Simulation summary

When the 197Au Mössbauer parameters of Ba2Au2Sn (space group No. 15) is calculated with DFT (r2SCAN), the electric quadrupole splitting at the gold nucleus is 4.78 mm/s, the V_zz at the Au nucleus is 43.6 ×10²¹ V/m² and the η_Q(Au) is 0.46.
When an antimony substitutional on germanium in pseudowollastonite-type barium metagermanate (frac. coords [0.12, 0.46, 0.25], Wyckoff symbol 8f) is calculated with r²SCAN with HSE06 band edges, the ε(0/+) − E_v is 3.05 eV, the E_c − ε(0/+) is 2.36 eV, the ε(-/0) − E_v is 3.41 eV and the E_c − ε(-/0) is 2.01 eV.
When a nickel substitutional on copper in AgCu2PSe4 (space group No. 121) is calculated with hybrid DFT (HSE06), the ε(0/+) − E_v is 0.26 eV and the E_c − ε(0/+) is 0.99 eV.
We ran r²SCAN+SOC on SrMoCoP2 (space group No. 119) and found that its magnetocrystalline anisotropy coefficient is 0.19 MJ/m³ and its magnetic anisotropy energy (MAE) is 0.11 meV per magnetic atom.
When hole transport in LiHC2O2 (space group No. 2) is calculated with HSE06+SOC, the thermoelectric power (TEP) at 600 K with doping of 1e+18 per cubic centimetre is 765 uV/K, the thermoelectric power (TEP) at 600 K with doping of 1e+19 per cubic centimetre is 567 uV/K, the thermoelectric power (TEP) at 600 K with doping of 1e+20 per cubic centimetre is 368 uV/K and the thermoelectric power (TEP) at 600 K with doping of 1e+21 per cubic centimetre is 163 uV/K.
When FeIr (space group No. 12) is calculated with DFT (r2SCAN), the V_zz at the Ir nucleus is -5.04 ×10²¹ V/m², the η_Q(Ir) is 0.08, the Ir quadrupolar coupling magnitude is 99.5 MHz and the highest Ir NQR frequency is 49.8 MHz.
We ran HSE06+SOC on electrons in Ba6Nb2O11 (space group P1) and found that its thermoelectric power (TEP) at 300 K with doping of 1e+18 per cubic centimetre is -624 uV/K, its thermoelectric power (TEP) at 300 K with doping of 1e+19 per cubic centimetre is -426 uV/K, its thermoelectric power (TEP) at 300 K with doping of 1e+20 per cubic centimetre is -234 uV/K and its thermoelectric power (TEP) at 300 K with doping of 1e+21 per cubic centimetre is -83 uV/K.
When ZrAu4 (space group I4/m) is calculated with DFT (r2SCAN), the Au quadrupolar coupling magnitude is 71.2 MHz and the highest Au NQR frequency is 35.6 MHz.
When a barium vacancy in BaSc2Si3O10 (space group No. 11) is calculated with hybrid DFT (HSE06) (remark: further charges may be stable), the ε(+/2+) − E_v is 0.70 eV and the ε(0/+) − E_v is 0.91 eV.
When RbCuGaF6 (space group C2) is calculated with DFT (r2SCAN), the rms vibrational amplitude of rubidium along a single axis at T = 298 K is 0.144 Å, the rms vibrational amplitude of copper along a single axis at T = 298 K is 0.119 Å, the rms vibrational amplitude of gallium along a single axis at T = 298 K is 0.114 Å and the rms vibrational amplitude of fluorine along a single axis at T = 298 K is 0.148 Å.
When MnIrSi (space group P-62m) is calculated with DFT (r2SCAN), the Ir quadrupolar coupling magnitude is 182 MHz and the highest Ir NQR frequency is 96.5 MHz.
We ran r²SCAN0 on Ba3V4O13 (space group No. 15) and found that its formation energy per atom is -2.97 eV/atom.
When ordered Mg0.4Hg0.2Zn0.4Se (space group No. 119) is calculated with HSE06+SOC, the intrinsic electrical conductivity divided by the relaxation time at 900 K is 6.2e-05 ×10¹⁸ per Ω m s.
When MoCr2Si6 (space group C222) is calculated with HSE06+SOC, the Seebeck coefficient along a at zero doping and T = 600 K is -159 uV/K, the Seebeck coefficient along a at zero doping and T = 900 K is -93 uV/K, the intrinsic Seebeck coefficient along the b axis at 600 K is -114 uV/K, the intrinsic Seebeck coefficient along the b axis at 900 K is -4 uV/K, the thermopower S (undoped, c direction, 600 K) is 685 uV/K and the thermopower S (undoped, c direction, 900 K) is 588 uV/K.
When ZrVSi (space group No. 129) is calculated with r²SCAN+SOC, the magnetocrystalline anisotropy coefficient is -0.013 MJ/m³ and the magnetic anisotropy energy (MAE) is -0.0039 meV per magnetic atom.
We ran r²SCAN+rVV10 on the 193Ir Mössbauer parameters of C18H15F4IrNO (space group No. 2) and found that its electric quadrupole splitting at the iridium nucleus is 4.05 mm/s, its V_zz at the Ir nucleus is 25.2 ×10²¹ V/m² and its η_Q(Ir) is 0.50.
When a tungsten substitutional on tantalum in M-LiTa3O8 (frac. coords [0.24, 0.09, 0.75], Wyckoff symbol 8f) is calculated with r²SCAN with HSE06 band edges, the ε(3-/2-) − E_v is 4.79 eV and the E_c − ε(3-/2-) is 0.15 eV.
We ran DFT (r2SCAN) on Ti3Ru2Pt (space group No. 123) and found that its V_zz at the Pt nucleus is -7.38 ×10²¹ V/m² and its η_Q(Pt) is 0.00.
We ran r²SCAN+rVV10 on PtP2S6 (space group C2) and found that its rms vibrational amplitude of platinum along a single axis at T = 298 K is 0.082 Å, its rms vibrational amplitude of phosphorus along a single axis at T = 298 K is 0.089 Å and its rms vibrational amplitude of sulfur along a single axis at T = 298 K is 0.104 Å.
We ran r²SCAN+rVV10 with HSE06 band edges on a P312 SrGeTeO6(0001)/P-3m1 La2O3(0001) stack and found that its valence band step from La2O3 to SrGeTeO6 is -2.06 eV and its conduction band step from La2O3 to SrGeTeO6 is -2.09 eV.
We ran DFT (r2SCAN) on Y3RuPt2 (space group No. 123) and found that its V_zz at the Pt nucleus is -5.68 ×10²¹ V/m² and its η_Q(Pt) is 0.00.
We ran r²SCAN with HSE06 band edges on a magnesium substitutional on holmium in M-type holmium orthotantalate and found that its number of unpaired non-4f electrons (q = 0) is 1.
When YVO3 (space group No. 14) is calculated with r²SCAN+U, the electron DOS mass m_de is 4.8 m_0, the effective density of states for electrons at T = 300 K is 2.6e+20 cm^-3, the energy offset of the next same-spin conduction band is 0.14 eV, the effective mass (holes) is 8.5 m_0, the effective hole mass for density of states calculations is 12 m_0 and the valence band effective density of states N_v at 300 K is 1.1e+21 cm^-3.
We ran r²SCAN+rVV10 with HSE06 band edges on a Pm-3m K3AuO(110)/R3m GeTe(11-20) stack (remark: this method missed its lab check) and found that its valence band step from GeTe to K3AuO is -0.76 eV and its conduction band step from GeTe to K3AuO is 0.05 eV.